Computed values

Q: What does r2SCAN+rVV10 give for AgIBr [Cmce]?
A: The formation energy per atom is -0.27 eV per atom.